Calculated properties

MoCdSr₂O₆ (I4/m, No. 87) was studied in SevenNet-0 (machine-learned potential), where its lowest zone-center optical phonon frequency (negative if imaginary) equals -95.65 1/cm.